Simulation summary

r2SCAN+rVV10 predicts that P6_3mc ZnO ((0001) film, equibiaxial strain +3%, lowest known unconstrained path from this search for polarization switching in 48 f.u.) (remark: not checked against measurements) has a polarization reversal barrier of 51.7 meV per formula unit.

HSE06 on r2SCAN+rVV10 geometries predicts that polar orthorhombic (Pca21) Hf0.5Zr0.5O2 with Sc on 6.25% of the cation sites and compensating vacancies on 1.56% of the O sites (film orientation (111), +3% biaxial strain, single quasi-random Hf15Zr15Sc2O63 supercell, lowest unconstrained path located for switching 32 formula units) (remark: not checked against measurements) has a polarization reversal barrier of 16.2 meV per formula unit.